- CaGa2Al2 (P4/nmm), (100)-oriented surface, 4.3 Å thin film: rVV10 calculated bandgap 0.0 eV
- IrFe8 (I4/mmm): hybrid DFT (HSE06) net magnetization 2.7 Bohr magnetons per atom